Simulation summary

Calculations on the gas-phase dissociative ionization e⁻ + HMe-amd → CH3NCCH3 + NHMe⁺ (rearranged) + 2 e⁻ (parent molecule: N,N'-dimethylacetamidine) with CCSD(T)//ωB97X-D3(BJ) yield a minimum energy thermochemically required for the reaction at 0 K of 9.84 eV.
With CCSD(T)//ωB97X-D3(BJ), we obtain for the gas-phase DEA pathway from V(SH)₄ to the fragment anion SH⁻ and its neutral counterpart V(SH)₃ (remark: not checked against measurements; some of this molecule's thresholds have a large triples correction) a minimum energy thermochemically required for the reaction at 0 K of 0.60 eV.